DFT results

CuAuGe (P4/nmm); the RPA on formation and cohesion (on r²SCAN's orbitals); formation energy by the RPA: 0.09 eV per atom; cohesive energy by the RPA: 3.38 eV per atom
Ti3RuGa2Ge3 (P63/mcm); r²SCAN; volume: 15.6 Å³ per atom
Sr(VO)2(PO4)2 (Fdd2); r²SCAN+U; bulk modulus: 118 GPa
MgTi3O4N2 (P1); HSE; calculated band gap: 3.34 eV
BaRu2O5 (P63mc); r²SCAN; density: 6.73 g/cm³; energy above competing phases: 35 meV/atom; cohesive energy: 5.30 eV/atom
Cs5Ag5ZnAs4 (P2/m); r²SCAN; volume: 35.8 Å³ per atom
HgBeSe2 (I-42d), (110) surface plane; r²SCAN+rVV10; surface energy: 0.47 J/m²
Ta4Nb2Fe7H3 (R32); r²SCAN; density: 10.97 g/cm³; energy above competing phases: 79 meV/atom; cohesive energy: 5.34 eV/atom; states at Fermi level: 0.66 per eV per atom
spinel zinc thioaluminate; r²SCAN; electronic permittivity by r2SCAN: 5.80
Bi4Fe2O9 (C2); r²SCAN+rVV10; largest atomic moment: 3.67 μB; magnetisation: 0.00 T; lead of parallel spins over the best other order: -233.2 meV per magnetic atom
LaHfO2(AsO4) (Pc); r²SCAN+rVV10; density: 7.14 g/cm³; energy above competing phases: 45 meV/atom; cohesive energy: 6.47 eV/atom
CaAl2Te4 (P4/nbm); HSE; calculated band gap: 1.99 eV